| Formula | Symmetry | Case | Functional | Remark | Result |
|---|---|---|---|---|---|
| Rb2CuCl2Br2 | P21/c | Ga substituting for Cu, 1 in 4 | MS-PBEl | doubtful: it includes the strain energy of another functional's geometry | ΔE_sub -2.87 eV |
| Sr4SbTe3 | Pm-3m | neutral Te vacancy, 32-atom cell, from the pure elements | PBEsol | - | formation energy E_f 1.76 eV |
| Ag6Cd2HgSn3S6Se6 | P1 | - | PET-OMAD-S (machine-learned potential) | - | aggregate shear-wave velocity V_S 1.530 km/s; elastic-constant Debye temperature T_D 174.8 K |
| MgY2Zn2Cd2 | C2/m | - | HSE06 | - | volume 22.5 Å³/atom |
| MgSeO4 | Pnma | Zn incorporated on the Mg sublattice (Zn_{Mg}), site fraction 1/8 | HSE06 | - | unit cell dimension a 9.029 Å; b-axis length 6.787 Å; cell length c 4.951 Å; ⟨d_NN⟩ (dopant site, 6-fold coordination) 2.146 Å; change in cell volume per atom 0.224 % |
| SrMg2Zn2 | I4/mmm | - | TM | doubtful: it includes the strain energy of another functional's geometry | formation energy from the elements -0.09 eV per atom |
| α-SnS | Pnma | Br substituting for S, 1 in 16 | PET-MAD-S 1.6 (machine-learned potential) | - | ΔE_sub 0.06 eV |
| Pd7In3 | C2/m | (010) surface plane, 8.2 Å thin film | PBEsol | - | surface formation energy 1.56 J/m^2 |
| Nb3CN2 | Immm | neutral Nb vacancy (V_{Nb}) (site 1 of 2), supercell size: 30 atoms | PBEsol | - | density of electronic states g(E) within roughly 0.4 eV on either side of the Fermi level 0.370 states/eV per atom |
| Ti6BP2 | P-62m | (10-10) surface plane, 22.6 Å thin film | r2SCAN-L | - | density of electronic states g(E) within roughly 0.2 eV on either side of the Fermi level 0.693 states/eV per atom |
| K2Li2SnTe4 | Fmm2 | (110) surface, 17.3 Å film | HSE06 | - | computed smallest direct gap 1.942 eV |
| Mn2Fe5Co | P3m1 | - | PBEsol+DMFT | - | highest long-lived on-site d-electron moment in the paramagnetic (PM) phase 0.493 μB; max. instantaneous d moment 2.080 μB |